## RhCo(100) (I4₁/amd), thickness t = 7.2 Å
r2SCAN results
remark: doubtful
surface energy σ: 2.31 J/m2

## VMoP2 (P-3m1), neutral P-on-Mo antisite, 36-atom cell, from the pure elements
r2SCAN results
defect formation energy: 3.81 eV

## EuBi₂O₄Cl (P4/mmm), neutral bismuth-on-europium antisite, 32-atom cell, μ_i = μ_i(pure element)
HSE06 results
remark: doubtful: it includes the strain energy of another functional's geometry
defect formation energy: 5.48 eV

## B3 magnesium telluride, hafnium replacing magnesium, 1 of 16 replaced
PBEsol+SOC results
remark: doubtful: the moment doesn't fit the electron count, so bands are partly filled on this k-mesh
total spin moment per cell: 1.793 μ_B
largest local magnetic moment (spin contribution): 0.950 μ_B
maximum on-site orbital magnetic moment (absolute value): 0.301 μ_B

## indium phosphide (InP) (P4₂/mnm), (100) surface plane, thickness t = 7.2 Å
r2SCAN+D3(BJ)-ATM results
ionization energy: 5.44 eV
lab value: InP (F-43m): ionisation energy = 5.65 eV ((100) face, cleaned and annealed surface, UV photoemission)

## U₂RhC₂(001) (I4/mmm), thickness t = 18.5 Å
PBEsol results
surface energy σ: 2.27 J/m2

## In₃GaTe₂Se₂ (Pm)
rev-vdW-DF2 results
energy relative to the composition-weighted average of In₃GaSe₄ and In₃GaTe₄ in their R3m forms: 8.792 meV atom⁻¹

## Rb2H2SeO2Cl4 (Cmc21), neutral Li interstitial, 44-atom cell, from the pure elements
r2SCAN results
defect formation energy: -1.88 eV